First-principles data

Crystal  Case  Method  Remark  ΔE_bulk of the parent crystal at the same strain vs. the strain-free m-phase (P21/c) [meV per cation]
unsupported 6-cation-layer (100) slab cleaved from ferroelectric o-HfO2 (Pca21)  polar axis c, at +1.5% biaxial strain, bare  LDA on r²SCAN+rVV10 geometries  not checked against measurements  89.3
unsupported 6-cation-layer (010) slab cleaved from ferroelectric o-Hf0.5Zr0.5O2 (Pca21)  polar axis c, Hf and Zr in alternate planes, at +1.5% biaxial strain, bare  one-shot HSE06 on r²SCAN+rVV10 orbitals and geometries  not checked against measurements  84.4
free-standing (100) slab of tetragonal (P42/nmc) ZrO2 with 8 cation layers  indexed on a 3.6 × 3.6 × 5.2 Å cell, at -3% biaxial strain, bare  r²SCAN on r²SCAN+rVV10 geometries  not checked against measurements  155.0